DFT results

VASP (PBEsol, Makov-Payne) run on four-coordinate vacancy with Sn and Sc neighbors in Y2O3 (Δμ(O) = −2 eV) finished: trap depth of the first electron = 2.60 eV, optical trap depth of the first electron = 3.88 eV, effective U = -0.231 eV
HSE06 run on Ca11Te9Br4 (C2/m) finished: theoretical VBM–CBM gap = 2.64 eV